Computed values

C5Si9 in #160 by rSCAN => near-Fermi-level density of states (DOS, window half-width ≈ 0.4 eV) 0.209 states/eV per atom
Co11Pd3 in #156, +1.2% biaxial strain in the (0001) plane by DFT-PBEsol => near-Fermi-level density of states (DOS, window half-width ≈ 0.4 eV) 0.930 states/eV per atom, electron spin polarization in an energy window around EF -63.16 %, highest spin moment of any atom 1.868 μ_B, E(ε) − E(0) 4.633 meV per atom, mean biaxial stress (tension positive) 5.246 GPa
Ir5Sn7 in #107, -3% biaxial strain in the (001) plane by WC (remark: doubtful) => near-Fermi-level density of states (DOS, window half-width ≈ 0.4 eV) 0.329 states/eV per atom
TiWCN in #143, at 5 GPa by TPSS => near-Fermi-level density of states (DOS, window half-width ≈ 0.4 eV) 0.347 states/eV per atom
CrNb3S6 in P6322, +1.5% biaxial strain in the (10-10) plane by BLYP => near-Fermi-level density of states (DOS, window half-width ≈ 0.4 eV) 0.254 states/eV per atom, electron spin polarization in an energy window around EF 52.43 %, highest spin moment of any atom 2.763 μ_B
TaWMo2Se8 in #25, -2.4% biaxial strain in the (010) plane by GFN1-xTB (tight binding) => near-Fermi-level density of states (DOS, window half-width ≈ 0.4 eV) 0.325 states/eV per atom, E(ε) − E(0) 12.73 meV per atom, mean biaxial stress (tension positive) -4.541 GPa
CaLa2NbO6 in P21/c, on the lattice of CaLa2TiO6 by DFT-PBEsol (remark: doubtful) => near-Fermi-level density of states (DOS, window half-width ≈ 0.4 eV) 0.376 states/eV per atom
Mg6AuAg in P4/mmm, P4/mmm order with 67% unlike pairs by DFT-PBEsol => near-Fermi-level density of states (DOS, window half-width ≈ 0.4 eV) 0.335 states/eV per atom, E − E(P4/mmm order, 33% unlike pairs) 1.514 meV per atom
TaW5N6 in Pm, -0.8% biaxial strain in the (001) plane by DFT-r2SCAN => near-Fermi-level density of states (DOS, window half-width ≈ 0.4 eV) 0.431 states/eV per atom, E(ε) − E(0) 2.582 meV per atom, mean biaxial stress (tension positive) -4.910 GPa
Ti6VSiC4 in P-6m2, +2% biaxial strain in the (10-10) plane by SCAN => near-Fermi-level density of states (DOS, window half-width ≈ 0.4 eV) 0.441 states/eV per atom, electron spin polarization in an energy window around EF 13.12 %, highest spin moment of any atom 1.555 μ_B
WMoNbO9 in #99, on the lattice of WMoIrO9 by r2SCAN+rVV10 => near-Fermi-level density of states (DOS, window half-width ≈ 0.4 eV) 0.313 states/eV per atom
MoRe3S4Te4 in #160 by DFT-PBEsol (remark: doubtful) => near-Fermi-level density of states (DOS, window half-width ≈ 0.4 eV) 0.245 states/eV per atom